Simulation summary

| Formula | Symmetry | System | Functional | Lattice strain Δd/d0 of the (0001) planes [%] |
|---|---|---|---|---|
| Al2GaInO6 | R3, No. 146 | +1.6% (0001) biaxial strain | GGA-PBE | -0.983 |
| Sb2Se2Te | R-3m | +2% biaxial strain in the (0001) plane | PBE+D3(BJ) | -2.218 |